Calculated properties

With DFT-LDA, we obtain for cubic CmNi2 [Fd-3m, no. 227] (remark: not the ground state) a D(E) averaged from about 0.2 eV below to about 0.2 eV above E_F of 0.460 states/eV per atom, a spin polarization P close to the Fermi level of -23.99 % and a maximum local spin moment of 6.457 Bohr magnetons.
With DFT (PBEsol), we obtain for marshite (CuI) (at 0.5 GPa) a B_0 of 53 GPa. In the lab, CuI (F-43m) at ambient pressure shows a bulk modulus of 35.5 GPa.
With DFT (PBEsol), we obtain for orthorhombic SSeZn2 [Pmc21, no. 26] a lowest zone-center optical phonon frequency (negative if imaginary) of 54.67 cm-1, a κ_l,avg (300 K) of 16.44 W/m·K and a Tr(κ_L)/3 at 300 K with zero isotopic mass variance of 17.25 W/m·K.
Calculations on cubic Ca3MgO [Pm-3m, no. 221] (in the unit cell of Ba3MgO) with DFT-LDA yield a D(E) averaged from about 0.2 eV below to about 0.2 eV above E_F of 0.614 states/eV per atom.
With mBEEF, we obtain for Al4BNAs4 [R3m] a formation energy from the elements of -0.4 eV atom⁻¹.
Calculations on orthorhombic GeLaNi4 [Cmmm, no. 65] with hybrid DFT (HSE06) yield a D(E) averaged from about 0.4 eV below to about 0.4 eV above E_F of 0.422 states/eV per atom.
Calculations on Ru with DFT-LDA (remark: without LO-TO splitting) yield a highest Γ-point phonon frequency of 270 cm-1.
With r2SCAN+D3(BJ), we obtain for rhombohedral Ga4SSe3Te2 [R3m, no. 160] (remark: without LO-TO splitting) a highest Γ-point phonon frequency of 290 cm-1.
With DFT-LDA, we obtain for trigonal Mn6N [P-31m, no. 162] a formation energy from the elements of -0.3 eV atom⁻¹.
Calculations on rhombohedral ClO3Tl [R3m, no. 160] with DFT (r2SCAN) yield a V/N of 17 Å^3/atom.
With PET-OMAD-S (machine-learned potential), we obtain for monoclinic Pb5S2SnTe4 [Pm, no. 6] ((100) biaxial strain, ε = -1.2%) a lowest zone-center optical phonon frequency (negative if imaginary) of 27.22 cm-1.
With EV93, we obtain for CdBe4SSe4 [I-4m2] a theoretical E_g of 2.8 eV.
Calculations on trigonal GeS2Se4Sn2 [P3m1, no. 156] with HSE06+D3(BJ) yield an electron effective mass m* of 0.40 m_e.
Calculations on tetragonal CoHfPdSi2 [I-4m2, no. 119] with DFT (r2SCAN) yield a D(E) averaged from about 0.2 eV below to about 0.2 eV above E_F of 0.574 states/eV per atom, a polarization-averaged intraband plasma energy of 4.534 eV, a Drude ħω_p (ab-plane component) of 3.348 eV, an intraband plasma frequency ω_p (E ∥ c) of 6.265 eV, a bulk resistivity × MFP, directional mean of 13.13 10⁻¹⁶ Ω m² and a basal-plane ρλ of 21.23 10⁻¹⁶ Ω m².
Calculations on trigonal PtS2Se2Ti [P3m1, no. 156] (uniaxial [1-100] strain of -1%) with HSE06+D3(BJ) yield a theoretical E_g of 0.2 eV.
With DFT-LDA, we obtain for CsRbTeF6 [P3] a formation energy from the elements of -2.6 eV atom⁻¹.
Calculations on rhombohedral MgNSc2 [R-3m, no. 166] with HSE12s yield a D(E) averaged from about 0.2 eV below to about 0.2 eV above E_F of 0.522 states/eV per atom and an average electron speed at the Fermi level of 3.278 10⁵ m/s.
With MACE-MPA-0 (machine-learned potential), we obtain for BaSrAl4O8 [P1] a formation energy from the elements of -3.2 eV atom⁻¹.
With PET-OMat-S (machine-learned potential), we obtain for MgPb2S3 [Immm] a G_VRH of 29.54 GPa, a VRH Young's modulus of 75.20 GPa, a ν (Hill average) of 0.273, a polycrystalline longitudinal sound velocity of 3.923 km s⁻¹, a polycrystalline shear wave velocity of 2.192 km s⁻¹ and a Debye temperature from elastic constants of 251.6 K.
Calculations on trigonal Ba3OTe2 [P-3m1, no. 164] with MS0 yield a formation energy from the elements of -2.0 eV atom⁻¹.
Calculations on orthorhombic Al3TaTi2 [Pmmm, no. 47] with MACE-MPA-0 (machine-learned potential) yield a lowest zone-center optical phonon frequency (negative if imaginary) of 67.02 cm-1.
Calculations on hexagonal O2Si [P6322, no. 182] ([11-20]–[1-100] shear strain: +3.38%) with AK13 (remark: doubtful: the cells may differ in a second way, such as a distortion that only some of them made, so their differences needn't come from the stated change) yield a relative permittivity ε_r (electronic contribution, averaged over directions) of 2.022. In experiments on unstrained O2Si (amorphous), the electronic permittivity is 2.13 (293 K, square of refractive index).
Calculations on trigonal Pt2SSe2Te [P3m1, no. 156] with hybrid DFT (HSE06) yield a theoretical E_g of 0.0 eV.
Calculations on cubic CuMgRhY [F-43m, no. 216] with TM yield a D(E) averaged from about 0.2 eV below to about 0.2 eV above E_F of 0.620 states/eV per atom and an average electron speed at the Fermi level of 5.440 10⁵ m/s.
Calculations on In3Ga4P7 [R3m] with DFT (PBEsol) yield a hole effective mass (harmonic mean over directions) of 0.177 m_e, a G_VRH of 41.31 GPa, a VRH Young's modulus of 104.7 GPa, a C11 of 134.6 GPa and a C12 of 45.66 GPa.
With PBEsol+DMFT, we obtain for geikielite (MgO3Ti) a largest persistent d-electron local moment in the paramagnet of 0.012 Bohr magnetons and a maximum equal-time d-shell moment of 1.167 Bohr magnetons.
With DFT (r2SCAN), we obtain for cubic BiIrZr [F-43m, no. 216] a hole effective mass (harmonic mean over directions) of 0.174 m_e, a G_VRH of 62.91 GPa, a VRH Young's modulus of 165.1 GPa, a C11 of 232.7 GPa, a C12 of 103.3 GPa and a C44 of 61.75 GPa.
Calculations on rhombohedral Au2InPdSn2 [R3m, no. 160] with DFT (PBEsol) yield a lowest zone-center optical phonon frequency (negative if imaginary) of 18.79 cm-1.
Calculations on trigonal CdF6SrZn [P312, no. 149] with DD-RSH-CAM yield a theoretical E_g of 10.8 eV.
Calculations on rhombohedral Ba2CoSi [R3m, no. 160] with DFT (PBEsol) (remark: without LO-TO splitting) yield a highest Γ-point phonon frequency of 308 cm-1.
Calculations on orthorhombic F5KNaORbTi [Imm2, no. 44] with r2SCAN+D3(BJ) yield a static relative permittivity of 7.
Calculations on trigonal BaO6PRh [P312, no. 149] with HISS yield an electron effective mass m* of 2.49 m_e.